Simulation summary

PBEsol run on Hf2FeAl in P4/mmm, spins parallel finished: lattice parameter a = 3.175 Å, lattice constant c = 6.640 Å, mass per unit volume = 10.91 g cm⁻³, mean NN distance = 2.746 Å
rVV10 run on Al2Ge2H12N2 in #14 finished: formation energy per atom = -0.12 eV atom⁻¹
PBEsol run on C3Pb7Si2 in #8 finished: formation energy per atom = 1.01 eV atom⁻¹
LDA run on Ga3In3Se4Te2, two-dimensional crystal (remark: doubtful) finished: electron affinity = 4.55 eV
PET-OMat-S (machine-learned potential) run on Sb2VZr6 in #189 finished: C44 = 57.27 GPa, isotropic Poisson ratio (VRH) = 0.322, polycrystalline P-wave velocity = 4.656 km/s, polycrystalline shear wave velocity = 2.388 km/s, elastic-constant Debye temperature TD = 284.2 K
HSE06 run on H6IrRb3 in #225, at 3 GPa finished: threshold energy for strong absorption (10 per micrometer) = 5.866 eV, reflectivity at 589 nm = 9.169 %, refractive index n (λ = 589 nm) = 1.869, extinction coefficient κ (λ = 589 nm) = 0.000, refractive index n (λ = 193 nm) = 3.038, extinction coefficient κ (λ = 193 nm) = 0.953
LDA run on HfNb3O8 in #166, +2% biaxial strain in the (0001) plane, other dimensions held finished: near-Fermi-level density of states (DOS, window half-width ≈ 0.4 eV) = 0.799 states/eV per atom
HSE06 run on HfNbSe3Te in #6 (remark: doubtful: it includes the strain energy of another functional's geometry) finished: formation energy per atom = -1.05 eV atom⁻¹
PBEsol run on Ba2CdPb7 in #115 finished: volume per atom = 34.3 A^3/atom
r2SCAN run on Li2CaGeSe4 in I-42m finished: polycrystalline shear modulus in the Voigt-Reuss-Hill approximation = 17.93 GPa, E_Hill = 46.43 GPa, C11 = 69.38 GPa, C12 = 15.21 GPa, C13 = 31.21 GPa
r2SCAN run on MoO6Pb3 in #12, -2% biaxial strain in the (001) plane finished: directionally averaged hole effective mass (harmonic mean) = 0.582 m₀, optical transition energy (median) = 4.655 eV, E_strain = 5.490 meV per atom, average in-plane stress (σxx + σyy)/2 (tensile > 0) = -2.762 GPa
MACE-MPA-0 (machine-learned potential) run on Li2Rb2S4Zr in #5 finished: bulk modulus B0 = 15 GPa